Crystal  Space group  System  Theory  Remark  Electron band mass [m0]  experimental value
BaB2ZrO6  R-3  -  optB88-vdW  -  1.35  -
Sb2Te3  Pnma  +2.4% uniaxial strain along [001], other dimensions held  optB88-vdW  -  0.22  -
Zn4GeSiO8  I-4  -  DFT-r2SCAN  -  0.32  -
lithium bismuth titanium oxide LiBiTi2O6  R3  (0001)-plane biaxial strain: +2%, cell clamped out of plane  DFT-PBE  doubtful  1.05  -
sodium lanthanum tin oxide NaLaSn2O6  Fm-3m  -  DFT-r2SCAN  -  0.24  -
Pb6SSe3Te2  Pm  -  DFT-PBEsol  doubtful  0.12  -
calcium indium oxide Ca2In2O5  Ima2  -  PBE+D3  doubtful: the differences between the cells may be largely numerical noise or rounding  0.33  -
4H-silicon carbide  P6_3mc  +1% isotropic strain within the (0001) plane  WC  doubtful: the result may have an error that comes from the set-up or the analysis  0.34  unstrained SiC (4H, P63mc): electron mass = 0.36 m_e (conductivity)
yttrium niobate (YNbO4)  Cmmm  -  DFT-PBEsol  -  0.87  -
CdAl2GeO6  R3  -  DFT-PBE  -  0.28  -
Sr3AsSb  Pm-3m  at 1.5 GPa  PBEsol+D3(BJ)  doubtful: the gap is so narrow that the bands may be inverted  0.04  -
In4Te2SeS  P3m1  -1.5% isotropic strain within the (0001) plane  PBE+D3(BJ)  -  0.08  -